Computed values

Ti₃Nb₁₃ in Amm2, Hf_Ti (next to 12 Nb and 2 Ti), substituted fraction x = 1/6
functional: r2SCAN meta-GGA
substitution energy E_sub: 0.12 eV

SnGeSi₃ in R3̄m, Sb_Sn, substituted fraction x = 1/6
functional: HSE06 hybrid DFT
remark: doubtful: it includes the strain energy of another functional's geometry
substitution energy E_sub: 0.63 eV

SrMg₄Y₃ in P4/mmm, Cd_Mg, substituted fraction x = 1/16
functional: DFT (PBEsol)
substitution energy E_sub: -0.57 eV

Y2RhPd in P4/mmm, Ni substituting for Pd, 1 in 8
functional: DFT (PBEsol)
substitution energy E_sub: 1.10 eV

WMn₄Ru in F4̄3m, Hf_W, substituted fraction x = 1/4
functional: MS1
remark: doubtful: it includes the strain energy of another functional's geometry
substitution energy E_sub: -0.51 eV

Y₆PtTe₃S₂ in C2/m, Br_S, substituted fraction x = 1/8
functional: BEEF-vdW
remark: doubtful: it includes the strain energy of another functional's geometry
substitution energy E_sub: 1.84 eV

CdI2-type hafnium disulphide, Ga_Hf, substituted fraction x = 1/9
functional: rVV10
substitution energy E_sub: 4.53 eV

hexagonal lithium peroxide, Ca_Li (site 1 of 2), substituted fraction x = 1/36
functional: DFT (PBEsol)
substitution energy E_sub: 0.17 eV

CdZnO2 in Cm, Ga substituting for Cd (site 4 of 4), 1 in 8
functional: r2SCAN meta-GGA
substitution energy E_sub: -1.79 eV

In₅GaP₄Sb₂ in Cm, Pb_In (site 2 of 5), substituted fraction x = 1/15
functional: PET-MAD-S 1.6+D3(BJ) (machine-learned potential)
substitution energy E_sub: 1.02 eV

ZrW₄O₁₂ in I4/mmm, Ta_W, substituted fraction x = 1/8
functional: PET-MAD-S 1.6 (machine-learned potential)
substitution energy E_sub: -2.81 eV

Co₅B₂P in Fmmm, Fe_Co (4-fold site), substituted fraction x = 1/20
functional: SevenNet-0 (machine-learned potential)
substitution energy E_sub: -0.07 eV

IrPtSi in F4̄3m, Ge_Si, substituted fraction x = 1/8
functional: r2SCAN meta-GGA
substitution energy E_sub: 1.37 eV

AgZn2Ga in P4/mmm, Cu substituting for Zn, 1 in 16
functional: BEEF-vdW
remark: doubtful: it includes the strain energy of another functional's geometry
substitution energy E_sub: -0.15 eV

PbSnSTe in P1, I_Te (next to 2 Pb and 4 Sn), substituted fraction x = 1/8
functional: DFT (PBEsol)
substitution energy E_sub: -0.02 eV

magnesium germanium arsenide (MgGeAs₂) in I4̄2d, Mo_Mg, substituted fraction x = 1/8
functional: HSE06 hybrid DFT
substitution energy E_sub: 3.10 eV